First-principles data

ωB97M-V/C-PCM//B3LYP-D4 gives the aqueous reaction of HF with Si(NH2)2(OH)–NHSiH3 (a molecular model of silicon nitride) to cleave the Si–N linkage (2 added explicit waters, c(etchant) = 1 mol/L, along the associative path) (remark: this method missed its lab check) a G(INT4, adduct) − G(separated reactants) at 25 °C of -55.5 kJ/mol, a Gibbs free energy at 25 °C of adduct intermediate Int5 referenced to the infinitely separated reactants of 3.7 kJ/mol, a G(TS6) − G(separated reactants), H transfer, 25 °C of 0.0 kJ/mol, a ΔG(INT6) vs. separated reactants (adduct, 25 °C) of -17.3 kJ/mol, a ΔG_TS7 relative to the separated reactants, Si-N cleavage, 25 °C of -9.6 kJ/mol and a G_rel of the product complex (25 °C, reference: infinitely separated reactants) of -68.0 kJ/mol.
ωB97M-V/C-PCM//B3LYP-D4 predicts that Si-O bond breaking by H3PO4(aq) in SiO2 modeled as a SiF3-OSiH3 cluster (+1 explicit H2O, [etchant] = 1 M, associative route) (remark: this method missed its lab check) has a G(INT4, adduct) − G(separated reactants) at 25 °C of 42.2 kJ/mol, a Gibbs energy at 25 °C of the fifth transition state, in which the silicon–oxygen bond breaks, measured from the separate reactants of 54.9 kJ/mol and a G_rel of the product complex (25 °C, reference: infinitely separated reactants) of 44.9 kJ/mol.
PBE0-D3(BJ)/SMD//B3LYP-D4 gives Si(OSiH3)2F–OSiH3 + H2O (aqueous Si–O cleavage, SiO2 cluster model) (3 additional explicit water molecules, pure water, associative mechanism) (remark: this method missed its lab check) a G(INT4, adduct) − G(separated reactants) at 25 °C of 52.6 kJ/mol.